Computed values

pristine Mo(110), C atom (bonded to H, 2 C and Ni) of intact adsorbed NiCp2, coverage 0.89 per nm²; RPBE ΔSCF on r2SCAN+rVV10 geometries (remark: its lab check passed, but had no case like this; partly dissociated, with a bond stretched by over 18%; at best metastable, as a reacted form is lower); core-level C 1s binding energy (from the Fermi level, calibrated to one measured line): 284.13 eV
(100)-oriented orthorhombic Hf0.5Zr0.5O2 on amorphous SiO2, Hf atom (bonded to 7 O at 1.99 to 2.61 Å and 1 F at 2.17 Å; bonded to the added F; 0.7 Å into the orthorhombic Hf0.5Zr0.5O2 from the interface) at an O vacancy with added F (charge +1; 0.7 Å into the orthorhombic Hf0.5Zr0.5O2 from the interface) in a stack; HSE06 ΔSCF (remark: atoms' shifts narrowly missed their lab check; one small model of the interface; the alloy is an ordered stand-in; the frozen core made Hf's shifts 21% too large in test molecules); core-level Hf 4f binding-energy shift (relative to the same atom without the defect): 0.78 eV